Simulation summary

TASK predicts that an O dangling bond (backed by one Ge) near the interface of GeO2 on Ge(001) (5.0 Å from interface 2 on the amorphous GeO<sub>2</sub> side) (remark: one site in one model; shallow levels aren't counted) has a stable charge state throughout the Ge band gap of -1 e.
r2SCAN predicts that a threefold-coordinated Ge site (two Ge neighbors, one O neighbor) with F added to its dangling bond near the SiO<sub>2</sub>/Ge(001) boundary (Ge side of interface 1, d = 0.6 Å) (remark: one site in one model; shallow levels aren't counted; a lower structure may be missing) has a stable charge state throughout the Ge band gap of 0.00 e.